Crystal	Space group	Theory	Result
LuCoC	P42/mmc	r2SCAN+rVV10	fraction of incident solar radiation absorbed by a flat surface 52 %; −ε′/ε″ (633 nm) 0.00; R at 633 nm 47 %
Li6Cu8Zn15	R-3m	DFT-r2SCAN	fraction of incident solar radiation absorbed by a flat surface 19 %; −ε′/ε″ (633 nm) 2.58; R at 633 nm 84 %; luminous transmittance in daylight (10 nm film) 45 %; polarised reflectance contrast ΔR at 633 nm 3 points; intermediate principal plasma energy normalized to the largest 1